Calculated properties

Within DFT (PBEsol), VIrCoAl (F-43m) is found to have an electronic density of states near the Fermi level (within about 0.2 eV) of 0.573 states/eV per atom, a ⟨v_F⟩ of 1.861 10⁵ m/s, a spin polarisation in the vicinity of the Fermi level of 92.66 %, a G_H of 91.94 GPa, a Young's modulus (Voigt–Reuss–Hill average) of 243.9 GPa and a c11 of 300.6 GPa.